DFT results

compound, symmetry, theory, mean distance between the selenium site and the 8 closest atoms [Å]
Ag2Se, P21/c, r2SCAN, 2.920